Crystal; System; Functional; Remark; Initial-state term of ΔEB(F 1s) relative to F attached to S in SF₆ gas [eV]
bare hexagonal La2O3(0001); F atom (bonded to 3 La of the surface) of reacted SF6 (split into F4S (on La) and 2 × F (on La)), coverage 0.83 per nm²; r²SCAN ΔSCF on r²SCAN+rVV10 geometries; "not checked against measurements; other products may be lower"; -4.31